DFT results

We ran PET-OMat-S (machine-learned potential) on Co2NbScSn2 (R3m) and found that its lowest optical phonon at the zone centre (negative if imaginary) is 106.2 cm⁻¹.

We ran PBE on As2GaIn2P (Imm2) and found that its lowest optical phonon at the zone centre (negative if imaginary) is 52.46 cm⁻¹.

We ran PBE on N2ScY (P4/mmm) (uniaxial strain ε = +0.8% along [110]) and found that its lowest optical phonon at the zone centre (negative if imaginary) is -182.3 cm⁻¹.

We ran EAM (force field) on Ag3Ni (P4/mmm) (-1.5% uniaxial deformation along [110], cell otherwise fixed) and found that its lowest optical phonon at the zone centre (negative if imaginary) is 84.00 cm⁻¹.

We ran PBEsol on Ti3Al (P63/mmc) (-0.75% biaxial strain in the (0001) plane) and found that its lowest optical phonon at the zone centre (negative if imaginary) is 145.0 cm⁻¹.

When tetrataenite (FeNi) is calculated with EAM (force field), the lowest optical phonon at the zone centre (negative if imaginary) is 376.4 cm⁻¹.

We ran PBE+D3(BJ) on ordered Mo0.5W0.5S2 (P-6m2) (+1% biaxial strain parallel to (0001)) and found that its lowest optical phonon at the zone centre (negative if imaginary) is 31.88 cm⁻¹.

When C5Si5SnV (Cm) is calculated with PET-OMat-S (machine-learned potential), the lowest optical phonon at the zone centre (negative if imaginary) is 122.8 cm⁻¹.

When Bi2O2Se (I4/mmm) (uniaxial strain ε = +3% along [001]) is calculated with PBE+D3(BJ), the lowest optical phonon at the zone centre (negative if imaginary) is 45.97 cm⁻¹.

When Ba3O9SnTi2 (Cmm2) is calculated with SevenNet-0+D3(BJ) (machine-learned potential), the lowest optical phonon at the zone centre (negative if imaginary) is 86.74 cm⁻¹.

When KO3RbSn2 (R-3m) is calculated with LDA, the lowest optical phonon at the zone centre (negative if imaginary) is -95.34 cm⁻¹.

When ordered PbSe0.5Te0.5 (R-3m) is calculated with GFN1-xTB (tight binding), the lowest optical phonon at the zone centre (negative if imaginary) is -38.69 cm⁻¹.

We ran r2SCAN on ordered Cd0.5Zn0.5Te (P3m1) and found that its lowest optical phonon at the zone centre (negative if imaginary) is 35.17 cm⁻¹.

We ran SevenNet-0+D3(BJ) (machine-learned potential) on CO4Si (F-43m) and found that its lowest optical phonon at the zone centre (negative if imaginary) is -192.1 cm⁻¹.

When MoSSe (P-6m2) (-2% biaxial strain parallel to (0001)) is calculated with MACE-MPA-0+D3(BJ) (machine-learned potential), the lowest optical phonon at the zone centre (negative if imaginary) is 18.70 cm⁻¹.

When rock-salt ZrN (Fm-3m) (-0.75% biaxial strain in the (001) plane) is calculated with PBE, the lowest optical phonon at the zone centre (negative if imaginary) is 469.4 cm⁻¹.

When Cl8Li6Zn (Fm-3m) is calculated with MACE-MPA-0 (machine-learned potential), the lowest optical phonon at the zone centre (negative if imaginary) is 91.35 cm⁻¹.

When ZrTiO4 (C2/m) is calculated with rigid-ion Morse (force field), the lowest optical phonon at the zone centre (negative if imaginary) is 113.7 cm⁻¹.

We ran rSCAN on ordered AlP0.75As0.25 (I-42m) and found that its lowest optical phonon at the zone centre (negative if imaginary) is 137.0 cm⁻¹.

When ordered Rb0.5K0.5Cl (P4/mmm) (uniaxial strain ε = +1.5% along [100]) is calculated with PBE+D3(BJ), the lowest optical phonon at the zone centre (negative if imaginary) is 44.80 cm⁻¹, the mean electronic relative permittivity is 2.331 and the long-wavelength refractive index (mean over directions) is 1.527.

We ran LDA on AlAs3Ga2 (P3m1) and found that its lowest optical phonon at the zone centre (negative if imaginary) is 56.03 cm⁻¹.

When SSeTe5Zn7 (Cm) is calculated with PET-MAD-S 1.6 (machine-learned potential), the lowest optical phonon at the zone centre (negative if imaginary) is 47.75 cm⁻¹.

When MgNiO2 (R-3m) is calculated with PBEsol, the lowest optical phonon at the zone centre (negative if imaginary) is 233.9 cm⁻¹.

When Mg3Sb2 (P-3m1) (-0.5% biaxial strain in the (11-20) plane) is calculated with PBEsol, the lowest optical phonon at the zone centre (negative if imaginary) is 75.58 cm⁻¹.